Computed values

PBEsol ΔSCF on r2SCAN+rVV10 geometries gives a surface Ga atom (bonded to 3 As, and to S of the adsorbate; 0.6 Å below the adsorbate-free surface's top heavy atom) beside intact adsorbed EtSH on bare, unpassivated (110) In₀.₅Ga₀.₅As (adsorbate coverage of 0.69 per nm²) (remark: its lab check passed, but had no case like this; the alloy is an ordered stand-in) a Ga 2p3/2 binding energy shift relative to the substrate peak of 0.06 eV.

HSE06 ΔSCF on r2SCAN+rVV10 geometries gives a surface Ga atom (bonded to 5 O; 1.7 Å below the adsorbate-free surface's top heavy atom) beside reacted AlCl3 (split into AlCl2 (on Ga and O) and Cl (on Ga)) on bare β-Ga2O3(010) (coverage 0.73 per nm²) (remark: its lab check passed, but had no case like this; the surface is metastable, as it has a lower form; other products may be lower) a Ga 2p3/2 binding energy shift relative to the substrate peak of 0.60 eV.

r2SCAN ΔSCF on r2SCAN+rVV10 geometries predicts that a surface Ga atom (bonded to 3 N, and to Cl of the adsorbate; 0.2 Å below the adsorbate-free surface's top heavy atom) beside intact adsorbed Cl2 on bare, unpassivated (101̄0) GaN (adsorbate coverage of 1.01 per nm²) (remark: its lab check passed, but had no case like this; at best metastable, as a reacted form is lower) has a Ga 2p3/2 binding energy shift relative to the substrate peak of 0.67 eV, an initial-state Ga 2p3/2 chemical shift referenced to the substrate signal of 0.65 eV and a final-state component of the Ga 2p3/2 CLS (referenced to the substrate line) of 0.02 eV.

PBEsol ΔSCF on r2SCAN+rVV10 geometries gives a surface Ga atom (bonded to 3 As, and to S of the adsorbate; 0.4 Å below the adsorbate-free surface's top heavy atom) beside intact adsorbed H2S on bare GaAs(110) (coverage 0.74 per nm²) (remark: its lab check passed, but had no case like this) a Ga 2p3/2 binding energy shift relative to the substrate peak of 0.12 eV.